Simulation summary

formula & space group & system & theory & remark & substitution energy [eV] \\
\hline
Zn2Rh4HfSi & P4/mmm & gallium at the silicon position (Ga(Si)), substituted fraction x = 1/4 & PET-OMat-S (machine-learned potential) & - & 0.09 \\
ordered Mg0.5Hg0.5SiAs2 & I-4 & tellurium at the arsenic position (Te(As)), substituted fraction x = 1/20 & PET-OMAD-S (machine-learned potential) & - & 0.27 \\
Sn3ZrSe8 & P2/m & arsenic at the selenium position (As(Se)) (site 1 of 3), substituted fraction x = 1/16 & rVV10 & - & 1.05 \\
ordered Ba0.5Sr0.5Al2 & F-43m & lanthanum at the strontium position (La(Sr)), substituted fraction x = 1/4 & SG4 & - & -0.81 \\
Ni4Pd4Pt & I4/mmm & iron at the nickel position (Fe(Ni)), substituted fraction x = 1/12 & DFT-PBEsol & - & -0.56 \\
Al3Ni2Ce & P6/mmm & lutetium at the cerium position (Lu(Ce)), substituted fraction x = 1/6 & PET-OMat-S (machine-learned potential) & - & -0.06 \\
AlPt2 & Fm-3m & palladium at the platinum position (Pd(Pt)), substituted fraction x = 1/16 & r²SCAN+SOC & doubtful: it includes the strain energy of another functional's geometry & 0.19 \\
Sn2As2Se5 & P-3m1 & bromine at the selenium position (Br(Se)) (next to 3 As), substituted fraction x = 1/20 & r²SCAN+rVV10 & doubtful: the cells may differ in a second way, such as a distortion that only some of them made, so their differences needn't come from the stated change & -0.09 \\
Ti5Nb3CN7 & Cm & W substituting for Ti (site 3 of 4), 1 in 10 & DFT-HSE06 & doubtful: it includes the strain energy of another functional's geometry & 3.50 \\
YSc7 & Fm-3m & La substituting for Y, 1 in 4 & DFT-HSE06 & - & 0.08 \\
RuNb3 & Fm-3m & titanium at the niobium position (Ti(Nb)) (next to 8 Nb), substituted fraction x = 1/24 & r²SCAN+D3(BJ)-ATM & - & 0.15 \\
B20 CoSi & P2_13 & vanadium at the cobalt position, substituted fraction x = 1/16 & DFT-PBEsol & doubtful & 1.66 \\
Zn2AuZr & F-43m & nickel at the zinc position (Ni(Zn)) (next to 4 Au and 4 Zn), substituted fraction x = 1/16 & AM05 & doubtful: it includes the strain energy of another functional's geometry & -0.16 \\
CuCoTi2 & P4mm & niobium at the titanium position (Nb(Ti)) (next to 2 Co, 4 Cu and 8 Ti), substituted fraction x = 1/16 & DFT-PBEsol & - & 0.25 \\
V2Se & P4/nmm & tellurium at the selenium position (Te(Se)), substituted fraction x = 1/8 & r²SCAN+rVV10 & - & 1.09 \\
NaCl-type PuSe & - & tungsten at the plutonium position (W(Pu)), substituted fraction x = 1/16 & PET-OMat-S (machine-learned potential) & - & 5.87 \\
ZnSr2NSb & P2_1/m & cadmium at the zinc position (Cd(Zn)), substituted fraction x = 1/8 & DFT-PBEsol & - & 0.67 \\
SnHfS2Se2 & C2 & phosphorus at the sulfur position (P(S)) (3-fold site), substituted fraction x = 1/8 & DFT-PBEsol & - & 1.72 \\
AgRh2Zr2 & P4/mbm & hafnium at the zirconium position (Hf(Zr)), substituted fraction x = 1/12 & DFT-PBEsol & - & -0.04 \\
MgCo3O6 & C2/m & Ni substituting for Co (site 1 of 2), 1 in 9 & DFT-r2SCAN & - & 0.49 \\
tetragonal SrHfO3 & I4/mcm & Zr substituting for Hf, 1 in 8 & DFT-r2SCAN & doubtful & 0.30 \\
FeSi-type AlPt & - & iron at the platinum position (Fe(Pt)), substituted fraction x = 1/16 & DFT-HSE06 & doubtful: it includes the strain energy of another functional's geometry & 2.56 \\
A15 Mo3Si & Pm-3n & Sb substituting for Si, 1 in 8 & DFT (LDA) & doubtful: it includes the strain energy of another functional's geometry & 1.92 \\
TiGeTe4 & Cmc2_1 & phosphorus at the tellurium position (P(Te)) (site 4 of 4), substituted fraction x = 1/24 & PET-OMAD-S+D3(BJ) (machine-learned potential) & - & 0.56 \\